We ran DFT (r2SCAN) on the (101) surface of Pd2Co3Fe5 (P4/mmm) (d_slab = 10.8 Å) and found that its density of states N(E) averaged over approximately EF ± 0.2 eV is 0.436 states/eV per atom and its spin polarization around the Fermi energy is -37.82 %. When a neutral Pt vacancy defect (site 1 of 5) in Pt12HfSc3 (P4/mmm) (32-atom simulation cell, with respect to the elemental phases) is calculated with DFT (PBEsol), the formation energy is 2.45 eV.